First-principles data

Formula, Space group, System, Functional, Remark, Result
B4N2PAs, P3m1, "(11-20) surface, 4.4 Å film", DFT (r2SCAN), -, average DOS within approximately ±0.2 eV of the Fermi level 0.095 states/eV per atom
NbTiO4, -, "(100) thin film, ~10 Å thick ({110} of the parent tetragonal lattice), outermost O replaced by Se", DFT (PBEsol), -, average DOS within approximately ±0.2 eV of the Fermi level 0.514 states/eV per atom; spin polarization ratio near the Fermi energy 16.45 %; largest single-site spin moment (m_max) 0.540 μ_B
orthorhombic IrNbGe, "Pnma, orthorhombic", "(010)-oriented surface, film 3.9 angstroms in thickness", DFT (PBE), -, average DOS within approximately ±0.2 eV of the Fermi level 0.904 states/eV per atom
CuO, P42/mmc, "(101) surface, 10.3 Å film", PBEsol+D3(BJ), -, average DOS within approximately ±0.2 eV of the Fermi level 0.611 states/eV per atom
L10 iron palladium, -, "(110)-oriented surface, film 5.7 angstroms in thickness", AM05, -, average DOS within approximately ±0.2 eV of the Fermi level 1.020 states/eV per atom; spin polarization ratio near the Fermi energy -72.97 %; largest single-site spin moment (m_max) 3.210 μ_B
fluorite-type cobalt disilicide, -, "(111)-oriented surface, film 9.2 angstroms in thickness", DFT (LDA), -, average DOS within approximately ±0.2 eV of the Fermi level 0.661 states/eV per atom
orthorhombic Al2Ba3Si2, "Immm, orthorhombic", "(100)-oriented surface, film 6.4 angstroms in thickness", DFT (PBEsol), -, average DOS within approximately ±0.2 eV of the Fermi level 0.634 states/eV per atom
orthorhombic ReMoS4, "Pmma, orthorhombic", "ultrathin sheet, 2-layer slab", PBE+D3(BJ), -, average DOS within approximately ±0.2 eV of the Fermi level 0.466 states/eV per atom
hexagonal titanium(III) nitride, "P63/mmc, hexagonal", "(10-10)-oriented surface, film 10.1 angstroms in thickness", DFT (PBE), -, average DOS within approximately ±0.2 eV of the Fermi level 0.417 states/eV per atom
YNi2Si2, I4/mmm, "(100) surface, 3.9 Å film", DFT (r2SCAN), -, average DOS within approximately ±0.2 eV of the Fermi level 0.690 states/eV per atom
bcc wolfram, -, "(111)-oriented surface, film 6.4 angstroms in thickness", DFT (PBEsol), -, average DOS within approximately ±0.2 eV of the Fermi level 0.933 states/eV per atom
trigonal CrRe2, "P-3m1, trigonal", "(0001)-oriented surface, film 19.7 angstroms in thickness", DFT (PBE), doubtful, average DOS within approximately ±0.2 eV of the Fermi level 1.088 states/eV per atom
monoclinic Sn2TaS3Se3, "Cm, monoclinic", -, r2SCAN+D3(BJ)+SOC, -, average DOS within approximately ±0.2 eV of the Fermi level 0.200 states/eV per atom
nickel monoaluminide, -, "(110) thin film, approx. thickness 8 Å, Si instead of the outermost Al", DFT (PBE), -, average DOS within approximately ±0.2 eV of the Fermi level 0.470 states/eV per atom
monoclinic WGeSn, "C2/m, monoclinic", "(100)-oriented surface, film 8.6 angstroms in thickness", DFT (r2SCAN), -, average DOS within approximately ±0.2 eV of the Fermi level 0.525 states/eV per atom
TiVSi4, Amm2, -, DFT (PBE), -, average DOS within approximately ±0.2 eV of the Fermi level 0.527 states/eV per atom
tetragonal PtCoSi4, "P4/mmm, tetragonal", -, DFT (PBE), -, average DOS within approximately ±0.2 eV of the Fermi level 0.214 states/eV per atom
rhombohedral PdRuSi4, "R-3m, rhombohedral", -, DFT (PBE), -, average DOS within approximately ±0.2 eV of the Fermi level 0.342 states/eV per atom
NiFe, -, "(001) film, about 9 Å thick ({110} on the underlying cubic axes), with Mn for the outermost Fe", DFT (PBE), -, average DOS within approximately ±0.2 eV of the Fermi level 1.024 states/eV per atom; spin polarization ratio near the Fermi energy -67.51 %; largest single-site spin moment (m_max) 3.773 μ_B
TiPtSiGe, Pmn21, -, DFT (LDA), -, average DOS within approximately ±0.2 eV of the Fermi level 0.412 states/eV per atom
tetragonal Ru2VTa, "P4/mmm, tetragonal", "(110)-oriented surface, film 4.1 angstroms in thickness", DFT (PBE), -, average DOS within approximately ±0.2 eV of the Fermi level 1.248 states/eV per atom
rhombohedral iron sesquioxide, "R-3c, rhombohedral", "(10-11)-oriented surface, film 7.8 angstroms in thickness", DFT (PBEsol), "doubtful: the average over energy may be far from the value at the Fermi level itself, and can even change the other way", average DOS within approximately ±0.2 eV of the Fermi level 0.623 states/eV per atom
orthorhombic Sn2CuAu, "Imm2, orthorhombic", "(010)-oriented surface, film 16.0 angstroms in thickness", DFT (LDA), -, average DOS within approximately ±0.2 eV of the Fermi level 0.513 states/eV per atom
CoNi2Si6, P-3m1, "(11-20) surface, 5.7 Å film", DFT (PBE), -, average DOS within approximately ±0.2 eV of the Fermi level 0.522 states/eV per atom
CuSe2, Pnnm, "(010) surface, 9.2 Å film", DFT (PBEsol), -, average DOS within approximately ±0.2 eV of the Fermi level 0.502 states/eV per atom
elemental thallium, -, "(0001) thin film, ≈14-Å-thick layer", DFT (LDA), -, average DOS within approximately ±0.2 eV of the Fermi level 0.535 states/eV per atom
orthorhombic hafnium disilicide, "Fddd, orthorhombic", "(100)-oriented surface, film 6.3 angstroms in thickness", rVV10, -, average DOS within approximately ±0.2 eV of the Fermi level 0.571 states/eV per atom
2H AlCu3 martensite, -, "(001)-oriented surface, film 9.1 angstroms in thickness", DFT (r2SCAN), -, average DOS within approximately ±0.2 eV of the Fermi level 0.318 states/eV per atom
indium monoarsenide, -, "(001) thin film, ≈14-Å-thick layer", DFT (PBEsol), -, average DOS within approximately ±0.2 eV of the Fermi level 0.642 states/eV per atom
SnMg3, -, "(0001) thin film, approx. thickness 10 Å, Cd instead of the outermost Mg", DFT (LDA), doubtful, average DOS within approximately ±0.2 eV of the Fermi level 0.362 states/eV per atom
α-calcium metal, -, "(110)-oriented surface, film 5.8 angstroms in thickness", DFT (PBE), -, average DOS within approximately ±0.2 eV of the Fermi level 1.614 states/eV per atom
fcc Ir, Fm-3m, -, DFT (LDA), -, average DOS within approximately ±0.2 eV of the Fermi level 0.968 states/eV per atom; average Fermi velocity 7.571 10⁵ m/s